Calculated properties

With optB88-vdW//rev-vdW-DF2, we obtain for the reaction Me-amd* + HI* → HMe-amd* + I* on Ni(111) (HMe-amd: N,N'-dimethylacetamidine, Me-amd: N,N'-dimethylacetamidinate) (remark: not checked against measurements) a reaction energy with each species adsorbed separately of -1.67 eV.

Calculations on the etch step (*Si)2SiBr2 + Br2(g) → (*Si)SiBr3 + *SiBr (Br2 breaking the Si-Si back bond; once the site has reacted with 1 HBr) on Si(111), with one H on each top Si atom (1.15 nm² cell) with HSE06-D3(BJ)//r2SCAN+rVV10 (remark: not checked against measurements; a ligand bridges two atoms, which the equation doesn't show; other bonds change too) yield an energy of reaction, separated reactants to product of 0.19 eV.

Calculations on SiCl$_{4}$* → SiCl$_{3}$* + Cl* on Ni/Si-terminated NiSi(111) with optB88-vdW//rev-vdW-DF2 (remark: not checked against measurements) yield a reaction energy with each species adsorbed separately of -1.53 eV.

With RPBE//rev-vdW-DF2, we obtain for the formation of CH$_{2}$CCHC* and adsorbed atomic carbon from CH$_{2}$C(C)CHC* on ruthenium (0001) precovered with O at an areal density of 9.8 at./nm² (A = 1.02 nm²) (remark: not checked against measurements; the layer rearranges into a higher form than its reference, and a lower one may exist) a reaction energy with each species adsorbed separately of 1.15 eV.

Calculations on Hf–CH$_{3}$NCH$_{2}$ bond cleavage in adsorbed Hf(CH$_{3}$NCH$_{2}$), giving Hf* + CH$_{3}$NCH$_{2}$*, on Hf/N-terminated HfN(100) with RPBE//rev-vdW-DF2 (remark: this method puts whole depositions too far uphill; the program warned about an electronic state) yield a reaction energy with each species adsorbed separately of 0.92 eV.

Calculations on the reaction Al(CH3CH(CH2)CH3)(Cp)* → Al(CH3CH(CH2)CH3)* + (Cp)* on Al-terminated θ-CuAl2(001) with rev-vdW-DF2 (remark: this method puts whole depositions too far uphill; a bond is so stretched that an adsorbate may be little more than its pieces) yield a reaction energy with each species adsorbed separately of -0.19 eV.

With rev-vdW-DF2, we obtain for the reaction CH3C(O)NCH* + O* → CH3C(O)NC* + OH* on Co(0001) (remark: not checked against measurements) a reaction energy with each species adsorbed separately of 0.03 eV.

Calculations on loss of one H atom from adsorbed AlH$_{2}$Cl to the surface, forming AlHCl* and H*, on Al-terminated Al$_{3}$Ti(110) with r2SCAN+rVV10//rev-vdW-DF2 (remark: this method puts whole depositions too far uphill) yield a reaction energy with each species adsorbed separately of 0.05 eV.